Computed values

[GGA-PBE] monoclinic Ga₂ScBP₄ (Pm), at 8 GPa: harmonic average of the effective mass of holes over crystal directions = 0.582 m_0
[SCAN] orthorhombic MgSO₄ (anhydrous magnesium sulfate) (Cmcm), under uniaxial strain of -2.25% in the [010] direction: harmonic average of the effective mass of holes over crystal directions = 2.051 m_0
[r2SCAN meta-GGA] monoclinic SnGe₇SSe₇ (Pm): harmonic average of the effective mass of holes over crystal directions = 0.437 m_0
[DFT-LDA] orthorhombic MoW₃Se₆Te₂ (Pmm2) (remark: doubtful): harmonic average of the effective mass of holes over crystal directions = 1.039 m_0
[r2SCAN meta-GGA] Sn2WSiO8 (R3m): harmonic average of the effective mass of holes over crystal directions = 3.275 m_0
[GGA-PBE] orthorhombic Zr₂MgO₅ (Cmcm), ε_biax = +1.5% in the (001) plane, all other strains zero (remark: doubtful): harmonic average of the effective mass of holes over crystal directions = 1.117 m_0
[revPBE+D3(BJ)] monoclinic Al₃GaAs₄ (Cm), +4.5% [001]/[010] shear strain: harmonic average of the effective mass of holes over crystal directions = 0.237 m_0
[GGA-PBEsol] monoclinic GeSi₅N₈ (Pm), ε_biax = -3% in the (010) plane, all other strains zero: harmonic average of the effective mass of holes over crystal directions = 1.002 m_0, E_strain = 36.71 meV/atom, mean in-plane stress σ_∥ (positive = tensile) = -18.85 GPa
[GGA-PBEsol] tetragonal NbPb₂InO₆ (P4/mmm) (remark: doubtful): harmonic average of the effective mass of holes over crystal directions = 0.660 m_0
[revPBE] BiFe2AlO6 (R3), -2.4% biaxial strain in the (0001) plane: harmonic average of the effective mass of holes over crystal directions = 1.742 m_0, largest local magnetic moment (spin contribution) = 3.814 Bohr magnetons
[SCAN] tetragonal Zr₄HfO₁₀ (I4/mmm), ε_biax = -2.25% in the (001) plane, all other strains zero: harmonic average of the effective mass of holes over crystal directions = 0.723 m_0
[GGA-PBEsol] trigonal TiSiC₂ (P3m1) (remark: doubtful): harmonic average of the effective mass of holes over crystal directions = 1.319 m_0